Calculated properties

Q: What does PBE+U give for KNaNiF6 (space group F-43m)?
A: The electron effective mass m* is 2.36 m0.

Q: What does PBEsol+U give for CaO3Sn (space group R-3)?
A: The electron effective mass m* is 0.37 m0.

Q: What does DFT-PBEsol give for ordered Mg0.2Zn0.8S (space group Imm2)?
A: The electron effective mass m* is 0.18 m0.

Q: What does LAK give for AlGaN4ScY (space group P2/m)?
A: The electron effective mass m* is 0.18 m0.

Task: estimate the DFT (LDA) result for Cs2H6SnO6 (space group R-3).
Answer: electron effective mass m* 0.42 m0

Q: What does PBE+D3(BJ) give for an isolated sheet of BiSb3Se2Te4 (space group Cm) (N = 2 layers)?
A: The electron effective mass m* is 0.09 m0.

Q: What does LAK give for MgCd4HgSeS5 (space group Cm)?
A: The electron effective mass m* is 0.18 m0.

Q: What does WC give for Ga3InP3Sb (space group R3m) (remark: doubtful: the gap is so narrow that the bands may be inverted)?
A: The electron effective mass m* is 0.07 m0.

Q: What does DFT-PBEsol give for Li16TaNbP8O (space group R3)?
A: The electron effective mass m* is 0.61 m0.

Q: What does r2SCAN+rVV10 give for Cd2MgO4Zn (space group Cmc2_1)?
A: The electron effective mass m* is 0.19 m0.

Q: What does PBE+U give for AgCuNa6O4 (space group R-3)?
A: The electron effective mass m* is 0.68 m0.

Task: estimate the vdW-DF result for InO3Sc (space group R3c).
Answer: electron effective mass m* 0.42 m0

Q: What does GLLB-SC give for an isolated sheet of BN (space group P-6m2) (1-layer slab) (remark: doubtful)?
A: The electron effective mass m* is 1.30 m0.

Q: What does r2SCAN+rVV10 give for CdS3SeZn3 (space group R3m)?
A: The electron effective mass m* is 0.17 m0.

Task: estimate the DFT-PBE result for Cd8S3Se4Te (space group R3m).
Answer: electron effective mass m* 0.07 m0

Task: estimate the DFT-PBEsol result for ordered Hf1.5Zr1.5N4 (space group R-3m).
Answer: electron effective mass m* 0.25 m0

Task: estimate the PBE+D3(BJ) result for an isolated sheet of MoS2Se2W (space group Pm) (1-layer slab).
Answer: electron effective mass m* 0.48 m0

Task: estimate the DFT (LDA) result for O2PbSn (space group P4mm).
Answer: electron effective mass m* 0.23 m0

Task: estimate the mBJ result for ScNbO4 (space group I-4m2) (remark: doubtful).
Answer: electron effective mass m* 0.62 m0

Q: What does DFT-r2SCAN give for a sheet of InGaS2?
A: The electron effective mass m* is 0.24 m0.

Q: What does GFN1-xTB (tight binding) give for C10Si8SnTi (space group R3m) (remark: doubtful: the gap is so narrow that the bands may be inverted)?
A: The electron effective mass m* is 1.67 m0.

Task: estimate the DFT-r2SCAN result for Sc2TiSiO7 (space group Cm).
Answer: electron effective mass m* 3.24 m0

Task: estimate the DFT-PBEsol result for GeS6Si2 (space group C2) (remark: doubtful).
Answer: electron effective mass m* 0.61 m0

Q: What does DFT-PBEsol give for ordered Hg0.5Mg0.5S (space group P3m1)?
A: The electron effective mass m* is 0.11 m0.